Simulation summary

DFT-LDA predicts that ScGa$_2$Sb$_3$As$_6$ (P3m1, no. 156) (remark: doubtful: it includes the strain energy of another functional's geometry) has a ΔE$_f$ of -0.04 eV/atom.
PET-OMat-S (machine-learned potential) predicts that Fe$_4$Co$_4$SiGe$_3$ (P$\bar{1}$, no. 2) has a ΔE$_f$ of -0.19 eV/atom.
PET-OMAD-S (machine-learned potential) gives Zr$_5$Zn$_2$C$_3$ (R$\bar{3}$m, no. 166) a ΔE$_f$ of -0.67 eV/atom.
HSE06 hybrid DFT predicts that Ga$_2$Si$_2$S$_7$ (C2/m, no. 12) (remark: doubtful: it includes the strain energy of another functional's geometry) has a ΔE$_f$ of -0.45 eV/atom.